Simulation summary

Calculations on PbCrReO6 (P312, trigonal) with r²SCAN+U shifted to the HSE06 gap yield a calculated absorption onset relative to the band gap of 0.36 eV, an energy at which direct absorption first reaches 10 per micrometre of 2.34 eV, a linear absorption coefficient (direct transitions, 589 nm) of 0.11 per μm and a photovoltaic efficiency limit of a 0.5 μm film from direct optical transitions of 15.8 %.